First-principles data

Sn3AsTe2 [P-1] | HSE06 hybrid DFT | electronic DOS in a window of about ±0.4 eV centered on the Fermi energy 0.373 states/eV per atom